At the mBEEF level, a neutral Rh vacancy in Fe4RhPt [F-43m] (24-atom cell) shows an electronic DOS in a window of about ±0.4 eV centered on the Fermi energy of 0.618 states/eV per atom, a spin polarization ratio near the Fermi energy of -43.04 %, a total magnetic moment per cell of 48.16 μB and a largest local spin magnetic moment μ_spin of 2.828 μB.